Computed values

r²SCAN molecular dynamics predicts that the recoil ejection of CH3 from the surface of α-cristobalite SiO2(101) with 4.9 Si-CH3 per nm² (single trajectory, recoil energy 4.817 eV, whole CH3 group kicked along the outward surface normal, 1 C–Si bond to the surface, group's C atom 0.70 Å below the topmost atom, 1.63 nm² cell, 0 K) has a maximum retarding force on the recoiling CH3 fragment of 3.50 eV/Å, a distance risen by the CH3 when the restoring force peaks of 0.520 angstrom, a polar emission angle of CH3 on clearing the surface of 35 deg, a lateral kinetic energy of CH3 as it clears the surface of 0.08 eV, a ro-vibrational KE of CH3 upon detachment from the surface of 0.01 eV and a slab kinetic energy as CH3 clears the surface of 0.13 eV.